Computed values

MnCr2VTe6 [P-31c], (0001) facet
functional: DFT-r2SCAN
work function: 4.18 eV

Mg3(PO4)2·8H2O [C2/m]
functional: r2SCAN+rVV10
density: 2.33 g/cm³
energy above competing phases: -7 meV/atom
cohesive energy: 4.31 eV/atom
experiment: density 2.195 g/cm³ (bobierrite)

B6P [R-3m], (01-12) facet
functional: DFT-r2SCAN
surface energy: 2.71 J/m2

Ba2GaSe3 [Pma2]
functional: DFT-r2SCAN
magnetic moment: 0.00 μB/atom